{"compound": "delta′-dititanium nitride", "system": "(001)-oriented surface", "method": "r2SCAN", "surface formation energy [J/m^2]": 2.06}
{"compound": "ordered In0.25Al0.75N", "space_group": "Cm, monoclinic", "method": "r2SCAN", "bulk modulus B [GPa]": 191}
{"compound": "IrFe15", "space_group": "Pm-3m, cubic", "method": "r2SCAN", "formation enthalpy [eV per atom]": -0.05}
{"compound": "Al2Pt3Ca", "space_group": "P6/mmm, hexagonal", "method": "r2SCAN", "bulk modulus B [GPa]": 147}